Simulation summary

bare CoSi2(111), ending in a Si-Co-Si trilayer, I atom (bonded to Ti, and to Co and Si of the surface; one of 2 alike) of intact adsorbed TiI4, coverage 0.91 per nm² | r2SCAN ΔSCF on r2SCAN+rVV10 geometries (remark: its lab check passed, but had no case like this; partly dissociated, with a bond stretched by over 18%; at best metastable, as a reacted form is lower) | binding energy of the I 3d5/2 photoemission line (zero at the Fermi level, calibrated using one measured line) 619.71 eV
pristine p(2×2)-reconstructed Ge(100) with buckled dimers, I atom (bonded to Ge of the surface) of reacted HI (split into I (on Ge) and H (on Ge)), coverage 0.78 per nm² | r2SCAN ΔSCF on r2SCAN+rVV10 geometries (remark: its lab check passed, but had no case like this; other products may be lower) | binding energy E_b of the iodine 3d5/2 level with respect to the vacuum level of the surface without adsorbates (calibrated to one measured line) 623.97 eV
a-Si2N2O with 1.7 NH2/nm², 3.4 OH/nm² and 3.4 NH/nm², I atom (bonded to Hf) of intact adsorbed HfI4, coverage 0.85 per nm² | r2SCAN ΔSCF on r2SCAN+rVV10 geometries (remark: its lab check passed, but had no case like this; one small patch, and a learned potential made the glass; the surface is metastable, as it has a lower form; a bond of the surface opens) | binding energy E_b of the iodine 3d5/2 level with respect to the vacuum level of the surface without adsorbates (calibrated to one measured line) 623.07 eV
F-terminated amorphous Al2O3 (7.2 F nm⁻²), I atom (bonded to Si, and to Al of the surface) of intact adsorbed SiH2I2, coverage 0.90 per nm² | r2SCAN ΔSCF on r2SCAN+rVV10 geometries (remark: its lab check passed, but had no case like this; one small patch, and a learned potential made the glass; the surface is metastable, as it has a lower form) | binding energy E_b of the iodine 3d5/2 level with respect to the vacuum level of the surface without adsorbates (calibrated to one measured line) 627.10 eV
pristine cobalt (0001) substrate, I atom (bonded to Si, and to 2 Co of the surface; one of 2 alike) of intact adsorbed SiH2I2, coverage 1.19 per nm² | PBEsol ΔSCF on r2SCAN+rVV10 geometries (remark: its lab check passed, but had no case like this; at best metastable, as a reacted form is lower) | binding energy of the I 3d5/2 photoemission line (zero at the Fermi level, calibrated using one measured line) 620.60 eV